1. hexagonal ZnO in P6_3mc, hexagonal, wurtzite phase, tensile loading along [0001] at a fixed pressure of −2 GPa, remaining stresses relaxed, stress and strain measured from the hydrostatically loaded crystal: RPBE true stress in tension at 11.9% strain 14.5 GPa, true stress in tension at 12.5% strain 14.0 GPa
2. F-43m BAs host with zinc incorporated at 1.56% of the boron lattice positions (5.7×10²⁰ cm⁻³), neutral dopants on a regular lattice, r2SCAN cell of the dopant-free crystal, SOC off: LAK on r2SCAN geometries (remark: not checked against measurements) calculated host E_g without dopants 1.719 eV
3. vapor-phase reaction of SiH3N(CH3)2 with In(CH3)3 to form SiH2(CH3)(N(CH3)2) and InH(CH3)2: transition-state theory with Eckart tunneling on r2SCAN-D4//ωB97X-D3(BJ) (remark: not checked against measurements) log10 of the bimolecular rate constant in cm³/(molecule·s) at 100 °C (high-pressure limit) -27.2, log10 of the bimolecular rate constant in cm³/(molecule·s) at 200 °C (high-pressure limit) -24.9, log10 of the bimolecular rate constant in cm³/(molecule·s) at 300 °C (high-pressure limit) -23.4, log10 of the bimolecular rate constant in cm³/(molecule·s) at 400 °C (high-pressure limit) -22.3
4. amorphous Al2O3 layer between (110)-oriented molybdenum electrodes with an additional 6.2 oxygen atoms per square nanometre, Al atom (bonded to 5 O at 1.81 to 1.94 Å; bonded to the added O; 2.6 Å into the amorphous Al2O3 from the electrode's outer plane) at interstitial O (1.1 Å outside the electrode's outer plane) in a stack: r2SCAN ΔSCF (remark: atoms' shifts narrowly missed their lab check; one small model of the interface; the stack has a lower, rebuilt form; the oxide's binding energies are probably too high) Al 2p BE (vs. E_F, calibrated to one measured line) 75.15 eV
5. F-modified a-InGaZnO4 (O → 2 F, 3.4 per nm²), initially bare, recoil ejection of GaF from the surface, kick along the outward normal to the group GaF as a whole with ligands that it shared with its neighbours, which has 2 Ga-O, 2 Ga-F and 1 F-Zn bonds to the surface and whose Ga lies 1.52 Å below the highest atom, 1.16 nm² cell at 0 K, one trajectory after a recoil of 14.89 eV, the departing fragment being the kicked atoms with any ligands that hung on them, less any that have broken away: r2SCAN molecular dynamics (remark: a learned potential made the glass) Δz(t = 9.38 fs) of the outgoing fragment 0.52 Å, Δz(t = 20.16 fs) of the outgoing fragment 1.05 Å, Δz(t = 32.39 fs) of the outgoing fragment 1.56 Å, Δz(t = 45.83 fs) of the outgoing fragment 2.05 Å, Δz(t = 61.88 fs) of the outgoing fragment 2.53 Å, Δz(t = 83.93 fs) of the outgoing fragment 3.00 Å
6. amorphous indium gallium zinc oxide with an atomic ratio of In:Ga:Zn = 2:1:3, In atom (with a share of the trapped electrons; neighbours O at 2.11, 2.19, 2.26 and 2.57 Å; nearest metal Zn at 2.57 Å; 1.8 Å from the defect) at an O vacancy holding one H (charge -1; as H on metal; the missing O was bonded to 1 In and 2 Zn; nearest metals Zn at 1.2 Å, In at 1.8 Å, Zn at 2.0 Å, Zn at 3.2 Å and Zn at 3.3 Å): r2SCAN (remark: not checked against measurements; a learned potential made the glass; it may ionize in a larger cell; metals trap two of the electrons, and in HSE06 such forms are almost never as stable as charge +1; without the cell's charged background, about 0.2 eV higher per unit of positive charge; with the core hole its sign may differ) In 1s XPS binding energy shift (initial-state approximation) referenced to the mean of all In sites in the defect-free film -0.06 eV, In 1s binding energy shift without final-state effects, relative to the same atom in the absence of the defect 0.19 eV
7. ZB GaAs, complex formed by a Ga-on-As antisite defect and the Li interstitial, charge 0, Cs but nearly C3v symmetry, local vibrational mode: the 3rd highest of 4: r2SCAN proportion of the vibrational mode's kinetic energy localised on the lithium of the defect 0.85, kinetic energy distribution (KED) fraction for the more strongly contributing of 2 As atoms located 2.54 Å from the defect Li 0.06, fraction of the mode's kinetic energy on an As atom 2.54 Å from the defect's Li (smaller fraction of 2 such atoms) 0.04, vibration angle of the defect's Li atom from a ⟨110⟩ direction 8 deg
8. reaction Al(CH3CH(CH2)CH3)3I* → Al(CH3CH(CH2)CH3)2I* + CH3CH(CH2)CH3* on Al/Cu-terminated η2-CuAl(001) (axes b < c < a): harmonic transition-state theory on optB88-vdW//rev-vdW-DF2 (remark: the same calculation in rev-vdW-DF2 missed its lab check on barriers; no saddle was found on the path) lg(k_fwd/s⁻¹) at 200 °C 8.3, lg(k_fwd/s⁻¹) at 300 °C 9.4, lg(k_fwd/s⁻¹) at 400 °C 10.1, log10 of the site-normalized backward rate constant in s⁻¹ at unit coverages, 300 °C 2.3
9. InAs(110) clean surface, reaction H2S → SH* + H* (dissociative adsorption), 1.57 nm² surface cell: rev-vdW-DF2//r2SCAN+rVV10 (remark: r2SCAN+rVV10 missed its lab check on barriers) E_a (relative to the adsorbed state) 0.77 eV, transition-state energy relative to the separated reactants 0.08 eV, ΔE‡_rev (referenced to an intermediate) 0.15 eV
10. a-In-Zn-O (cation ratio In:Zn = 1:3), O atom (bonded to 2 In and 2 Zn; 3.32 Å from the defect) at interstitial H (charge -1; as a hydroxyl; nearest metals Zn at 2.3 Å, Zn at 2.4 Å, Zn at 2.4 Å, In at 2.7 Å and Zn at 2.8 Å): LAK on r2SCAN geometries (remark: such values missed their lab check; a learned potential made the glass; it may ionize in a larger cell; metals trap two of the electrons, and in HSE06 such forms are almost never as stable as charge +1; includes a lasting rearrangement of the glass) nuclear quadrupole coupling constant C_Q of ¹⁷O 2.19 MHz
11. the second intermediate in the aqueous cleavage of the Ga-O bond of Ga(OH)2(H2O)-OSi(OH)3 (a cluster model of a silicate of Ga) by HF, 3 further explicit waters, etchant at 1 mol/L, a path on which the metal first binds the new group; at this point: with the bond whole and a new group other than water on the metal: ωB97M-V/SMD//B3LYP-D4 Wiberg bond order (WBO) of the gallium–oxygen bond to the leaving group 0.35, net atomic charge of the gallium centre from intrinsic atomic orbitals 1.39 e, net atomic charge of the leaving O from IAO population analysis -0.85 e, new-bond Ga–F Wiberg index 0.56
12. amorphous In-Zn oxide (In:Zn = 1:2), O atom (bonded to 2 In and 2 Zn; 2.65 Å from the defect) at an O vacancy with two H 4.3 Å away (charge 0; as two H on metals; the missing O was bonded to 4 In; the metals nearest to the vacant site are In at 2.2 Å, In at 2.7 Å, In at 2.7 Å, In at 2.9 Å and Zn at 3.0 Å): LAK on r2SCAN geometries (remark: such values missed their lab check; a learned potential made the glass; includes a lasting rearrangement of the glass) nuclear quadrupole coupling constant C_Q of ¹⁷O 2.52 MHz
13. free-standing (201) slab of antipolar orthorhombic (Pbca) ZrO2 with 12 cation layers, bare slab, Miller indices for a 10.1 × 5.3 × 5.1 Å cell: r2SCAN+rVV10 (remark: not checked against measurements; the k-mesh can miss a band edge) electron affinity measured from the bulk E_C to the mean of the two surface vacuum levels 1.96 eV
14. pristine monoclinic HfO2(-111), O atom (bonded to O and 2 Hf of the surface) of adsorbed atomic O, coverage 0.76 × 10¹⁴ cm⁻²: PBEsol ΔSCF on r2SCAN+rVV10 geometries (remark: its lab check passed, but had no case like this; less sure, as electrons probably drifted into a level that the hole pulls down) binding energy E_b of the oxygen 1s level with respect to the vacuum level of the surface without adsorbates (calibrated to one measured line) 537.83 eV, O 1s CLS relative to the substrate component 2.17 eV
15. ligand redistribution BBr3(g) + SiH(CH3)3(g) → BHBr2(g) + SiBr(CH3)3(g): transition-state theory with Eckart tunneling on ωB97M-V//ωB97X-D3(BJ) (remark: not checked against measurements) log10 of the bimolecular rate constant in cm³/(molecule·s) at 100 °C (high-pressure limit) -20.6, log10 of the bimolecular rate constant in cm³/(molecule·s) at 200 °C (high-pressure limit) -19.4, log10 of the bimolecular rate constant in cm³/(molecule·s) at 300 °C (high-pressure limit) -18.5, log10 of the bimolecular rate constant in cm³/(molecule·s) at 400 °C (high-pressure limit) -17.9
16. bulk diffusion of N in Ir: PBEsol (remark: the same calculation in r2SCAN missed its lab check) energy barrier for interstitial N migration 2.11 eV